DFT results

According to r2SCAN+rVV10, a surface Pd atom (bonded to 9 Pd, and to Si of the adsorbate; level with the adsorbate-free surface's top heavy atom) beside the adsorbed product of the step SiH4 → SiH3* + H* on bare Pd(111) (coverage 0.95 per nm²) (remark: the product may have lower forms) has a minimum Pd–Pd bond length of 2.69 Å, a maximum Pd–Pd bond length of 2.90 Å and a surface–adsorbate Pd–Si bond length of 2.26 Å.